A neutral Ti-on-Ir antisite in TiIr2Ga [P4/mmm] (32-atom cell) was studied in v2-sregTM, where its density of states N(E) averaged over approximately EF ± 0.4 eV equals 0.508 states/eV per atom. Ga4RhSc5 (101) [P4/mmm, no. 123] (12.9 Å thick film) was studied in HSE12, where its calculated band gap equals 0.00 eV. Within DFT (r2SCAN), NiCo4Sc5 [P4/mmm, no. 123] is found to have a density of states N(E) averaged over approximately EF ± 0.4 eV of 0.452 states/eV per atom, a spin polarization near the Fermi level of 6.58 % and a highest spin moment of any atom of 1.127 Bohr magnetons. Within HSE12s, Cd2MgS3 [Cmc2_1, no. 36] is found to have a calculated band gap of 3.01 eV. Within r2SCAN+D4+SOC, Al3CuAg4 (110) [P2/m, no. 10] (9.8 Å thick film) (remark: doubtful: it includes the strain energy of another functional's geometry) is found to have a surface energy of 1.07 J/m². Copper at the nickel position (site 2 of 5) in Ni5CoFe5Mn [P4mm, no. 99] (10% Cu-doped) was studied in DFT (PBEsol), where its density of states N(E) averaged over approximately EF ± 0.4 eV equals 0.978 states/eV per atom, its spin polarization near the Fermi level equals -8.93 %, its total spin moment ms of the cell equals 32.14 Bohr magnetons and its highest spin moment of any atom equals 2.562 Bohr magnetons. Se substituting for Bi in rhombohedral Bi2Te3 [R-3m] (1 in 14) was studied in PET-OMat-S (machine-learned potential) (remark: doubtful: it includes the strain energy of another functional's geometry), where its substitution energy E_sub equals 1.46 eV. Nb2FeTe6 [C2/m, no. 12] was studied in rVV10, where its mass density equals 6.659 g/cc, its average nearest-neighbor distance equals 2.732 angstrom, its lattice parameter a equals 14.00 angstrom, its b equals 3.632 angstrom, its lattice parameter c equals 11.33 angstrom and its conventional unit cell angle β equals 119.3 deg. Al3InP2Sb2 [C2, no. 5] was studied in DD-RSH-CAM, where its calculated band gap equals 1.72 eV. A neutral scandium antisite on the copper site in Al2Cu4TiSc [P4/mmm, no. 123] (32-atom supercell, elemental reference states) was studied in hybrid DFT (HSE06) (remark: doubtful: it includes the strain energy of another functional's geometry), where its E_f equals 2.31 eV. Within DFT (r2SCAN), Cu4PtRh (101) [P4/mmm, no. 123] (10.5 Å thick film) is found to have a WF of 4.74 eV. A neutral nickel vacancy defect in Ni4TiHf2Si4 [Immm, no. 71] (33-atom supercell, elemental reference states) was studied in r2SCAN+rVV10, where its E_f equals 2.04 eV. Within DFT (LDA), TiMnTe8 [P422] is found to have a calculated band gap of 0.00 eV. A neutral arsenic vacancy defect (site 3 of 7) in Al3GaIn3As7 [Imm2, no. 44] (28 atoms per supercell) was studied in hybrid DFT (HSE06), where its calculated largest energy gap near the Fermi level equals 0.378 eV and its calculated energy gap between occupied and unoccupied states equals 0.000 eV. Within DD-RSH-CAM, Br substituting for Cl (next to 5 Ag and 1 Na) in NaAg2Cl3 [I4/mmm] (1 in 15) is found to have a calculated largest energy gap near the Fermi level of 4.309 eV and a calculated energy gap between occupied and unoccupied states of 4.309 eV. Within DFT (LDA), a neutral tellurium vacancy defect (site 5 of 5) in a sheet of Ga4In2Te5Se (36-atom supercell, elemental reference states) (remark: doubtful: it includes the strain energy of another functional's geometry) is found to have an E_f of 2.43 eV.